According to scalar-relativistic r2SCAN, the cobalt–rubidium neutral-atom pair in isolation (ΔE = E_pair − ΣE_atom, lowest electronic state identified) (remark: not checked against measurements; r2SCAN's free Co atom has a configuration that isn't the lowest in CCSD(T)) has an interatomic potential energy U(r) at r = 1.5 Å of 9.842 eV, an interatomic potential energy U(r) at r = 1.6 Å of 6.257 eV, an interatomic potential energy U(r) at r = 1.8 Å of 2.152 eV, an interatomic potential energy U(r) at r = 2 Å of 0.521 eV, an interatomic potential energy U(r) at r = 2.2 Å of -0.311 eV and an interatomic potential energy U(r) at r = 2.4 Å of -0.830 eV.